Calculated properties

crystal	symmetry	case	functional	mean nearest-neighbor separation [angstrom]	minimum distance from Zr to its nearest neighbors [angstrom]	longest center-to-vertex distance in the Zr coordination polyhedron [angstrom]
Zr3HfO8	I-42m	+1.5% uniaxial strain along [110], other dimensions held	PBEsol	2.071	2.073	2.095